{"compound": "Fe3Co5", "space_group": "#25", "system": "-1.5% uniaxial deformation along [001]", "method": "PBE", "longest center-to-vertex distance in the Fe coordination polyhedron [Å]": 2.458, "average transverse strain [%]": 0.426}
{"compound": "ScAu2FeO4", "space_group": "#12", "system": "(001) biaxial strain, ε = +1%", "method": "r2SCAN", "longest center-to-vertex distance in the Fe coordination polyhedron [Å]": 2.071, "ε_zz (z normal to the (001) plane) [%]": -0.571}
{"compound": "MnFe2", "space_group": "#69", "method": "PBE", "longest center-to-vertex distance in the Fe coordination polyhedron [Å]": 2.461}
{"compound": "MnFeNi", "space_group": "Cm", "system": "+0.75% uniaxial strain along [010]", "method": "PBE", "longest center-to-vertex distance in the Fe coordination polyhedron [Å]": 2.535, "average transverse strain [%]": -0.137}
{"compound": "Fe2PtNi", "space_group": "#25", "system": "(010) biaxial strain, ε = -1.5%", "method": "PBEsol", "longest center-to-vertex distance in the Fe coordination polyhedron [Å]": 2.624, "ε_zz (z normal to the (010) plane) [%]": 1.058}
{"compound": "Fe2PtPdNi4", "space_group": "#38", "system": "-1.5% uniaxial deformation along [001]", "method": "PBEsol", "longest center-to-vertex distance in the Fe coordination polyhedron [Å]": 2.657, "average transverse strain [%]": 0.578}
{"compound": "Mn2FeCo", "space_group": "#47", "system": "(001) biaxial strain, ε = +0.5%", "method": "LDA", "longest center-to-vertex distance in the Fe coordination polyhedron [Å]": 2.778, "ε_zz (z normal to the (001) plane) [%]": -0.379}
{"compound": "Fe2InP", "space_group": "#4", "system": "(100) biaxial strain, ε = -1.6%", "method": "PBEsol", "longest center-to-vertex distance in the Fe coordination polyhedron [Å]": 2.272, "ε_zz (z normal to the (100) plane) [%]": 1.732}
{"compound": "Fe4Ni", "space_group": "C2/m", "system": "+3% biaxial strain in the (100) plane", "method": "PBE", "longest center-to-vertex distance in the Fe coordination polyhedron [Å]": 2.706}
{"compound": "NiFe", "space_group": "Cm", "system": "-2% biaxial strain in the (001) plane", "method": "PBE", "longest center-to-vertex distance in the Fe coordination polyhedron [Å]": 2.588, "ε_zz (z normal to the (001) plane) [%]": 2.314}
{"compound": "FeSe", "space_group": "#67", "system": "(001) biaxial strain, ε = +1%", "method": "rev-vdW-DF2", "longest center-to-vertex distance in the Fe coordination polyhedron [Å]": 2.616, "ε_zz (z normal to the (001) plane) [%]": -0.983}
{"compound": "FeCoB", "space_group": "Ima2", "method": "PBE", "longest center-to-vertex distance in the Fe coordination polyhedron [Å]": 2.696}
{"compound": "FePdNi", "space_group": "#44", "system": "-3% uniaxial deformation along [010]", "method": "PBEsol", "longest center-to-vertex distance in the Fe coordination polyhedron [Å]": 2.870, "average transverse strain [%]": 1.471}
{"compound": "Mn2Fe2Co", "space_group": "#8", "system": "(001) biaxial strain, ε = +2.4%", "method": "PBEsol", "remark": "doubtful", "longest center-to-vertex distance in the Fe coordination polyhedron [Å]": 2.490, "ε_zz (z normal to the (001) plane) [%]": -1.384}
{"compound": "Mn3FeP4", "space_group": "#6", "system": "(010) biaxial strain, ε = +0.75%", "method": "PBE", "longest center-to-vertex distance in the Fe coordination polyhedron [Å]": 2.371, "ε_zz (z normal to the (010) plane) [%]": -0.851}
{"compound": "Fe4Co3Pt", "space_group": "#65", "system": "-2% uniaxial deformation along [010]", "method": "PBEsol", "longest center-to-vertex distance in the Fe coordination polyhedron [Å]": 2.963, "average transverse strain [%]": 0.751}
{"compound": "Fe2CoNi", "space_group": "Pmmm", "system": "+1% biaxial strain in the (001) plane", "method": "LDA", "longest center-to-vertex distance in the Fe coordination polyhedron [Å]": 2.458, "ε_zz (z normal to the (001) plane) [%]": -0.510}
{"compound": "Ti4Fe2O", "space_group": "C2/m", "system": "+0.5% biaxial strain in the (001) plane", "method": "PBE", "remark": "doubtful", "longest center-to-vertex distance in the Fe coordination polyhedron [Å]": 1.926, "ε_zz (z normal to the (001) plane) [%]": -0.456}
{"compound": "FeNbSe4", "space_group": "#8", "system": "(100) biaxial strain, ε = +1%", "method": "PBE+D3(BJ)", "longest center-to-vertex distance in the Fe coordination polyhedron [Å]": 2.436, "ε_zz (z normal to the (100) plane) [%]": -0.730}
{"compound": "Fe2CoCu", "space_group": "#10", "system": "(001) biaxial strain, ε = +3.6%", "method": "PBE", "longest center-to-vertex distance in the Fe coordination polyhedron [Å]": 2.636, "ε_zz (z normal to the (001) plane) [%]": -2.149}
{"compound": "FeB", "space_group": "Pnma", "system": "-0.5% uniaxial strain along [001]", "method": "PBEsol", "longest center-to-vertex distance in the Fe coordination polyhedron [Å]": 2.126, "average transverse strain [%]": 0.155}
{"compound": "MnFeCo2", "space_group": "#10", "system": "+1% uniaxial deformation along [100]", "method": "PBE", "longest center-to-vertex distance in the Fe coordination polyhedron [Å]": 2.501, "average transverse strain [%]": -0.223}
{"compound": "FePdAs2Se2", "space_group": "P21", "system": "at 7.5 GPa", "method": "PBEsol", "longest center-to-vertex distance in the Fe coordination polyhedron [Å]": 2.348, "(V − V_0)/V_0 [%]": -4.812}
{"compound": "Mn2FePtNi12", "space_group": "#47", "system": "(010) biaxial strain, ε = -1%", "method": "PBEsol", "longest center-to-vertex distance in the Fe coordination polyhedron [Å]": 2.485, "ε_zz (z normal to the (010) plane) [%]": 1.141}